With HSE06 hybrid DFT, we obtain for ordered GaP0.75As0.25 (space group #38) (with the lattice vectors of Ga4P3Sb) a calculated band-gap energy of 1.5 eV. As measured, GaP0.75As0.25 (alloy, F-43m) has a band gap of 2.12 eV (300 K, indirect, single-crystal epitaxial film, optical measurement). Calculations on paraelectric lithium metaniobate (+0.5% (11-20) biaxial strain) with PBE0@PBE yield a calculated band-gap energy of 5.1 eV. Experimentally, unstrained LiNbO3 (R3c) has a band gap of 4.0 eV (approximate value). With GW (G0W0@PBEsol), we obtain for 4H-SiC (space group P63mc) (+2.4% biaxial strain in the (0001) plane, other dimensions held) a calculated band-gap energy of 2.9 eV. When unstrained SiC (4H, P63mc) is measured, the band gap is 3.3 eV (approximate). Calculations on ordered Hg0.5Zn0.5S (space group #156) (+2% [11-20] uniaxial strain, lateral dimensions fixed) with DFT (PBE) (remark: doubtful: the gap is so narrow that the bands may be crossed or inverted) yield a calculated band-gap energy of 0.1 eV. Calculations on PbSiCSn (space group R3m) (at 4.5 GPa) with DFT-LDA yield a calculated band-gap energy of 0.0 eV. With HSE06 hybrid DFT, we obtain for ilmenite-type manganese metagermanate (space group #148) a calculated band-gap energy of 3.4 eV. With MS2, we obtain for ordered ZnSe0.5Te0.5 (space group #38) a calculated band-gap energy of 0.0 eV. In the lab, ZnSe0.5Te0.5 (alloy, F-43m) shows a band gap of 2.12 eV. With HSE06@PBE, we obtain for LiF (lithium fluoride) a calculated band-gap energy of 11.6 eV. As measured, it has a band gap of 13.7 eV (single crystal, optical absorption). With HSE06@PBE, we obtain for ordered Cd0.75Hg0.25Te (space group #6) (+3% strain applied along the [010] axis) a calculated band-gap energy of 0.8 eV. Experimentally, Cd0.75Hg0.25Te (alloy, F-43m) has an optical gap of 1.03 eV (film, electrodeposited, annealed at 300 C, optical absorption). With GW (G0W0@PBE), we obtain for zinc-blende cadmium monosulfide a calculated band-gap energy of 1.8 eV. Experimentally, it has a band gap of 2.42 eV (sphalerite, 298 K). Calculations on MnAu (space group C2/m) with DFT (PBE) yield a calculated band-gap energy of 0.0 eV. In experiments on MnAu (phase not stated), the band gap is 0 eV (metallic, no gap). With HSE06 hybrid DFT, we obtain for ordered AlTe0.25Se0.25S0.5 (space group #156) (+3% strain applied along the [11-20] axis) a calculated band-gap energy of 0.9 eV.